DFT results

| Crystal | Symmetry | System | Functional | Result |
|---|---|---|---|---|
| rammelsbergite (As$_2$Ni) | Pnnm, no. 58 | - | GGA-PBEsol | density of electronic states g(E) within roughly 0.2 eV on either side of the Fermi level 0.393 states/eV per atom |
| potassium lanthanum titanium oxide KLaTi$_2$O$_6$ | I$\bar{4}$2m, no. 121 | -1.5% (001) biaxial strain | HSE06 hybrid DFT | calculated band gap 3.60 eV |
| magnesium cadmium zinc oxide MgCdZn$_4$O$_6$ | P2/m, no. 10 | +1.6% (001) biaxial strain | MACE-MPA-0 (machine-learned potential) | V/N 10.9 Å3/atom |
| Ge$_3$Si | P3m1, no. 156 | (0001) in-plane biaxial strain of +1.5%, no out-of-plane cell relaxation | DFT-LDA | avg. NN distance r$_{NN}$ 2.417 Å; minimum first-shell distance around Ge 2.383 Å; maximum first-shell Ge–neighbour separation r$_{max}$ 2.457 Å |